First-principles data

## ordered LaPd2In0.5Al1.5 in C222, no. 21
r2SCAN+SOC results
near-Fermi-level density of states (DOS, window half-width ≈ 0.4 eV): 0.632 states/eV per atom

## La2AuP2O in C2/m, no. 12, (110) slab, 8.0 Å film
hybrid DFT (HSE06) results
IP: 3.20 eV

## La3YTe4O4 in C2, no. 5
DFT (r2SCAN) results
ΔH_f: -2.60 eV per atom

## stannite Cu2HgSiTe4 in I-42m, Cl substituting for Te, 1 in 16
r2SCAN+rVV10 results
substitution energy E_sub: 0.22 eV

## Ti2ZrS3Se3 in R3, no. 146
DFT (LDA) results
near-Fermi-level density of states (DOS, window half-width ≈ 0.4 eV): 0.292 states/eV per atom

## Ti2NbAl3 in P-3m1
DFT (PBEsol) results
remark: without LO-TO splitting
highest Γ-point phonon frequency: 345 cm-1

## Hf5Ge3 in P63/mcm, no. 193, Au_Hf (15-fold site), 1 in 20
DFT (r2SCAN) results
near-Fermi-level density of states (DOS, window half-width ≈ 0.4 eV): 0.457 states/eV per atom

## Si3Ge2Sn in Cm, no. 8
DFT (r2SCAN) results
volume: 23.1 A^3/atom

## MgYNi2Ga2 in P-3m1, no. 164, (11-20) slab, 8.3 Å film
DFT (PBEsol) results
near-Fermi-level density of states (DOS, window half-width ≈ 0.2 eV): 0.605 states/eV per atom

## HgAsP in R3m, no. 160
MACE-MPA-0 (machine-learned potential) results
elastic stiffness constant C44: 3.66 GPa
Poisson's ratio (Hill): 0.295

## CoCu3Al in I4mm, no. 107, (110) slab, 7.5 Å film
HISS results
remark: doubtful: the result may owe much to the strain of another method's geometry
net magnetization: 0.43 Bohr magnetons per atom

## RuRh4 in I4/m, no. 87, (001) slab, 7.5 Å film
hybrid DFT (HSE06) results
workfunction: 5.22 eV

## BaCaCdSb2 in Cmc21, no. 36, (100) slab, 4.7 Å film
DFT (r2SCAN) results
IP: 4.08 eV

## PtPd5 in C2/m, no. 12, (100) slab, 6.7 Å film
DFT (r2SCAN) results
E_surf: 1.60 J/m²

## Ge4SeTe3 in Cm, As substituting for Te (site 2 of 2), 1 in 9
hybrid DFT (HSE06) results
remark: doubtful: it includes the strain energy of another functional's geometry
substitution energy E_sub: 0.58 eV

## TaIr in Pmma, no. 51, (100) slab, 20.6 Å film
DFT (r2SCAN) results
workfunction: 4.40 eV

## BaLuAgS3 in Cmcm, no. 63
DFT (PBEsol) results
ΔH_f: -1.66 eV per atom

## HfTa5C6 in P-3m1, no. 164, V_Ta^{×} (site 2 of 3), 48-atom cell
HSE03 results
near-Fermi-level density of states (DOS, window half-width ≈ 0.4 eV): 0.245 states/eV per atom

## PtPdZn4 in C2/m, no. 12, (100) slab, 4.1 Å film
HISS results
remark: doubtful: it includes the strain energy of another functional's geometry
E_surf: 1.06 J/m²

## Sn2GeSe6 in C2/m, no. 12, free-standing 2D crystal, 1 layer
rev-vdW-DF2 results
E_vac − E_CBM: 5.67 eV

## ordered TaNiGe0.5Si0.5 in Pmc21, no. 26
SevenNet-0 (machine-learned potential) results
incompressibility: 192 GPa

## AcGaF6 in R-3m, no. 166, (11-20) slab, 10.7 Å film
r2SCAN+D4 results
E_surf: 0.54 J/m²

## ordered GaP0.4As0.4Sb0.2 in C2, no. 5, (100) slab, 8.9 Å film
DFT (LDA) results
calculated smallest valence-to-conduction band gap at the same k-point: 0.947 eV

## full-Heusler MnCo2Ge
WC results
near-Fermi-level density of states (DOS, window half-width ≈ 0.4 eV): 0.405 states/eV per atom
spin polarization near the Fermi level: 61.77 %
largest local spin magnetic moment μ_spin: 2.915 Bohr magnetons
expt.: ordered moment 3.6 μB (L21, for Mn)